| Formula | Space group | measured | Functional | Formation energy from the elements [eV atom⁻¹] |
|---|---|---|---|---|
| MoAuAl | P4122 | - | DFT (r2SCAN) | -0.05 |
| BiMn7O12 | Im-3 | - | DFT (r2SCAN) | -1.96 |
| La2MnPdO6 | No. 14 | - | DFT (PBE) | -2.28 |
| Zr3Pb | No. 221 | - | DFT (PBE) | -0.16 |
| ZrGeTe4 | Cmc21 | - | r2SCAN+rVV10 | -0.60 |
| CuCrSnSe4 | No. 74 | - | DFT (r2SCAN) | -0.57 |
| ferroelectric monobasic potassium phosphate | - | KH2PO4 (I-42d): formation enthalpy -1568.3 kJ/mol (298 K) | r2SCAN+rVV10 | -2.00 |
| LuFe2O4 | No. 166 | - | DFT (r2SCAN) | -2.35 |